First-principles data

1. amorphous Sb11Ge5Te84: r2SCAN+D3 (remark: a learned potential made the glass) computed gap without tail states 0.81 eV
2. As–Te–Se glass (27 at.% As, 59.9 at.% Te and 13.1 at.% Se): r2SCAN+D3 (remark: a learned potential made the glass) computed gap without tail states 1.09 eV
3. As–Se glass (44 at.% As and 56 at.% Se): HSE06 (remark: a learned potential made the glass) computed gap without tail states 2.18 eV
4. Si–As–Sb–Te–Se glass (13 at.% Si, 27 at.% As, 18 at.% Sb, 34.4 at.% Te and 7.6 at.% Se): r2SCAN+D3 (remark: a learned potential made the glass) computed gap without tail states 1.20 eV
5. Ge–Te–Se glass (25 at.% Ge, 41.2 at.% Te and 33.8 at.% Se): r2SCAN+D3 (remark: a learned potential made the glass) computed gap without tail states 1.18 eV
6. Si–Sb–Te glass (15 at.% Si, 18 at.% Sb and 67 at.% Te): HSE06 (remark: a learned potential made the glass) computed gap without tail states 1.52 eV
7. Ge–As–Te–S glass (18 at.% Ge, 31 at.% As, 7.1 at.% Te and 43.9 at.% S): HSE06 (remark: a learned potential made the glass) computed gap without tail states 2.28 eV
8. Ge–Si–Te glass (22 at.% Ge, 12 at.% Si and 66 at.% Te): HSE06 (remark: a learned potential made the glass) computed gap without tail states 1.42 eV